DFT results

adsorbate-free Co(0001), surface Co atom (bonded to 9 Co, and to O of the adsorbate; 0.1 Å above the adsorbate-free surface's top heavy atom) beside intact adsorbed H2O2, adsorbed at an areal density of 1.19/nm² by RPBE ΔSCF on r²SCAN+rVV10 geometries (remark: its calibration, in a metal, may not carry over; at best metastable, as a reacted form is lower; about the mean of a spin-split line) → Co 2p3/2 binding energy (referenced to the Fermi level, calibrated to one measured line) 778.18 eV